Compound  Space group  System  Method  Remark  Result
monoclinic Mo₂Te₃S  Cm  -  r2SCAN+rVV10  -  directionally averaged hole effective mass (harmonic mean) 1.533 m_e; alloy formation enthalpy from the R3m parent compounds MoS₂ and MoTe₂ 19.87 meV/atom
tetragonal ScAsS₄  I-4  -  MVS  -  directionally averaged hole effective mass (harmonic mean) 1.986 m_e
In4Sb4SeS3  Cm  -  HSE06+D3  -  directionally averaged hole effective mass (harmonic mean) 0.933 m_e; alloy formation enthalpy from the Pm parent compounds InSbSe and InSbS -0.800 meV/atom
monoclinic MgBrAt  C2/m  freestanding sheet, 2-layer  LDA (VWN)  doubtful  directionally averaged hole effective mass (harmonic mean) 0.408 m_e
CaInClBr2  Cmcm  -  r2SCAN+SOC  -  directionally averaged hole effective mass (harmonic mean) 1.397 m_e
monoclinic HfZrTi₂S₈  C2/m  freestanding sheet, 1 layer thick  r2SCAN  -  directionally averaged hole effective mass (harmonic mean) 0.215 m_e
rhombohedral Mg₂Cd₃STe₄  R3m  -  PBEsol  -  directionally averaged hole effective mass (harmonic mean) 0.259 m_e; Hill shear modulus 13.61 GPa; modulus of elasticity (Hill average) 36.77 GPa; elastic stiffness c11 63.35 GPa; elastic stiffness c12 31.83 GPa
triclinic Cs₂Rb₂K₄PdPt₃Te₈  P1  -  SCAN+rVV10  doubtful  directionally averaged hole effective mass (harmonic mean) 0.948 m_e
MgZrTiO5  C2/m  -  PBEsol  doubtful  directionally averaged hole effective mass (harmonic mean) 1.694 m_e
Pb2CdSeTe2  P3m1  -  r2SCAN+rVV10+SOC  -  directionally averaged hole effective mass (harmonic mean) 0.292 m_e
cubic strontium gallate  Fd-3m  -  SOGGA11  -  directionally averaged hole effective mass (harmonic mean) 3.271 m_e
CaAg2GeS4  I222  -  r2SCAN  -  directionally averaged hole effective mass (harmonic mean) 0.408 m_e
rhombohedral PbNb₂V₂O₁₁  R-3m  -  PBEsol  -  directionally averaged hole effective mass (harmonic mean) 1.770 m_e; median photon energy of the optical transitions 5.394 eV
tetragonal Ti₂Pd₂GaBi  I-42d  -  PBEsol  -  directionally averaged hole effective mass (harmonic mean) 0.981 m_e; Hill shear modulus 45.28 GPa; modulus of elasticity (Hill average) 121.2 GPa; elastic stiffness c11 168.9 GPa; elastic stiffness c12 105.1 GPa
monoclinic Sr₂CaI₆  C2/m  -  LDA  -  directionally averaged hole effective mass (harmonic mean) 0.891 m_e
CoS2O6F2  P-3  -  HISS  doubtful  directionally averaged hole effective mass (harmonic mean) 4.606 m_e
cubic LiScPdSn  F-43m  -  r2SCAN+D3(BJ)  -  directionally averaged hole effective mass (harmonic mean) 0.326 m_e
CsSrCaO6I  R3  -  HLE16  doubtful  directionally averaged hole effective mass (harmonic mean) 4.760 m_e
monoclinic CaBiBS₄  C2/m  freestanding sheet, 2-layer  rVV10  -  directionally averaged hole effective mass (harmonic mean) 0.583 m_e
monoclinic Ba₂PbZr₃O₉  C2  -  PBEsol  doubtful  directionally averaged hole effective mass (harmonic mean) 1.421 m_e
monoclinic Hg₂Zn₈S₂Te₇Se  C2  -  LDA  -  directionally averaged hole effective mass (harmonic mean) 0.148 m_e; alloy formation enthalpy from the I-4m2 parent compounds HgZn₄SSe₄ and HgZn₄STe₄ 7.801 meV/atom
orthorhombic BeZnTe₂  Pmc2₁  -  mTASK  -  directionally averaged hole effective mass (harmonic mean) 0.381 m_e
Ag2SiTe3  Cc  -  PBEsol  doubtful: the gap is so narrow that the bands may be inverted  directionally averaged hole effective mass (harmonic mean) 0.195 m_e
orthorhombic MgZnGa₂Al₂O₈  Imm2  -  PBEsol  doubtful  directionally averaged hole effective mass (harmonic mean) 1.971 m_e